A neutral S atom on Si's site in Br-covered Si(001)-2×1 (2.36 nm² cell) was studied in HSE06-D3(BJ)//r2SCAN+rVV10 (remark: r2SCAN+rVV10 missed its lab check; its electronic state is in doubt), where its energy of the atom in the third layer between the dimer rows relative to the ninth layer equals 0.05 eV and its ΔE_seg(9→1), site Br lost to the gas phase as ½ Br₂, negative = favourable equals -0.11 eV.